Compound, Symmetry, System, Method, Remark, Calculated energy band gap [eV], measured
YNiIn intermetallic, P-62m, "(10-10)-oriented surface, film 6.4 angstroms in thickness", r2SCAN+rVV10, -, 0.00, -
Ta5Mn4Rh intermetallic, P4/mmm, "(110)-oriented surface, film 8.5 angstroms in thickness", HSE06 hybrid DFT, -, 0.00, -
Sr3Au2Ga4 intermetallic, C2/m, "(010)-oriented surface, film 4.5 angstroms in thickness", HSE06 hybrid DFT, -, 0.00, -
MnFe2Ni3, P4/nmm, -, HISS, -, 0.00, -
RbVCl6, C2/m, "(010) surface, 10.3 Å film", HSE06 hybrid DFT, -, 2.02, -
La2YMn4Sn4 intermetallic, Immm, -, DFT (PBEsol), not the ground state, 0.00, -
Ba4TeSeH4, Cmmm, -, HSE06 hybrid DFT, -, 2.68, -
MoIr3, P63/mmc, "(0001) surface, 8.7 Å film", HSE06 hybrid DFT, -, 0.00, -
IrP2, P21/c, -, LC-ωPBE, -, 5.76, "optical gap 1.1 eV (arsenopyrite, single crystal, 295 K, contains 0.24 wt% Sn and 0.006 wt% Cu, optical absorption)"
magnesium manganese oxide (Mg3MnO4), I4/mmm, -, r2SCAN meta-GGA, not the ground state, 0.77, -
Ge2SnClF7, Cm, -, HSE06 hybrid DFT, -, 4.48, -
YMo3WCu3O12, R-3, -, HSE03, -, 0.00, -
rubidium manganese vanadium bromide (RbMnVBr6), P312, "(11-20)-oriented surface, film 10.0 angstroms in thickness", HSE06 hybrid DFT, -, 2.22, -
rubidium strontium tin telluride (Rb2SrSnTe4), I-42m, -, SCAN+rVV10, -, 1.49, -
TaGeSb(100) slab, P4/nmm, film 7.4 angstroms in thickness, HISS+SOC, -, 0.00, -
Ag2HgGeSOTe2, P1, -, DFT (PBEsol), -, 0.00, -
In2TiF6, C2/m, -, HSEsol, -, 2.25, -
calcium bismuth fluoride (Ca2BiF), P2_1/c, "(001)-oriented surface, film 3.4 angstroms in thickness", HISS, -, 1.54, -
MnPtSeS3, Pm, -, r2SCAN+rVV10, not the ground state, 0.00, -
tungsten molybdenum vanadium oxide (W2MoVO8), Cmm2, "(010)-oriented surface, film 6.8 angstroms in thickness", r2SCAN meta-GGA, -, 0.21, -
La6NO5, C2/m, -, HSEsol, -, 0.00, -
TaPtSe3Te, Cm, "2D form, layer count 2", HSE06+D3(BJ), -, 0.00, -
ordered Ga0.6Al0.4Sb, C2, -, r2SCAN meta-GGA, -, 1.02, "Ga0.6Al0.4Sb (alloy, F-43m): band gap 1.16 eV (300 K, cast ingot, p-type 8.6e17 to 2.8e18 cm-3, optical)"
ScPtAg intermetallic, P4/nmm, -, HSEsol+SOC, -, 0.00, -